{"compound": "4H-SiC", "space_group": "P63mc", "system": "O on C's site next to interstitial H, 4H polytype, charge 0, spin 1/2, on the quasi-cubic site of C, about C1 symmetry", "method": "r²SCAN on HSE06 geometries", "remark": "this charge is never the stable one", "summed spin population Σρ(C) [electrons]": 0.18, "summed spin population Σρ(H) [electrons]": 0.08, "summed spin population Σρ(O) [electrons]": 0.06, "summed spin population Σρ(Si) [electrons]": 0.68}